formula	space group	system	functional	reflectance (450 nm) [%]	LSPR quality factor −ε′/ε″ (λ = 450 nm)	L* value	a*	b* (yellowness/blueness)	C*_ab
TaWB3	Cmcm, No. 63	wavelength: 450, thickness: 10	PBEsol	56	0.37	86	-2	9	9